Calculated properties

compound & system & theory & remark & result \\
\hline
dangling bond of C3≡Si• type near the SiO2/4H-SiC(1-100) interface & 0.3 Å into the 4H-SiC from interface 2, total charge 0, reaction: Si• + H2 → Si-H + H & HISS & one path at one site in one model; the end is hardly a minimum; the same calculation in HSE06 missed its lab check & back-reaction barrier, Eb,rev 0.04 eV; energy of reaction (final minus initial state) 0.66 eV \\
otherwise H-covered Si(001)-(2×1) with SB steps (nonrebonded) & reaction SiH2(g) → SiH2* (addition to dangling bonds; the Si atom bridges the two sites) at two neighbouring atoms of a step's edge (bare Si and bare Si), lateral cell area of 4.73 nm² & rev-vdW-DF2//r2SCAN+rVV10 & r2SCAN+rVV10 missed its lab check on barriers; a barrierless path may exist; a spin crossing wasn't calculated & reverse barrier height Eb,rev 1.30 eV \\
H-terminated Ge(111) (one H per surface Ge atom) & etch step (*Ge)GeF3 + HF(g) → *GeH + GeF4(g) (HF breaking the last Ge-Ge back bond; once the site has reacted with 2 HF), 1.25 nm² slab model & HSE06-D3(BJ)//r2SCAN+rVV10 & r2SCAN+rVV10 missed its lab check on barriers; a barrierless path may exist; may include the relief of strain in an etched pit; other bonds change too & reverse barrier from an intermediate 0.75 eV \\
H-covered Si(110) surface, apart from the reacting sites & reaction GeH4(g) → GeH3* + H* (dissociative adsorption; GeH3 goes to the Si atom and H to the Ge atom) at two bonded surface atoms (bare Si and bare Ge), lateral cell area of 1.25 nm² & r2SCAN+rVV10 & this method missed its lab check on barriers; a lower path may exist; one fragment hasn't reached its own site; other bonds change too & reverse barrier height Eb,rev 0.98 eV \\
α-quartz SiO2(0001) with 9.7 geminal silanols per nm² & etch step (*O)SiF3 + PF5(g) → *OPF4 + SiF4(g) (PF5 breaking the last Si-O back bond; once the site has reacted with 1 HF), 1.44 nm² cell & HSE06-D3(BJ)//r2SCAN+rVV10 with a ωB97M-V cluster correction & r2SCAN+rVV10 missed its lab check on barriers; other bonds change too; the saddle covers only part of the step & reverse activation energy relative to the adsorbed products 1.05 eV \\
H-covered AlN(0001) & reaction GaCH3(g) + H* → GaH(CH3)* (insertion in a surface bond) at a surface Al atom, H on three top atoms in four, 1.00 nm² cell & rev-vdW-DF2//r2SCAN+rVV10 & not checked against measurements; other bonds change too; the saddle may be that of another motion & reverse barrier height Eb,rev 1.31 eV \\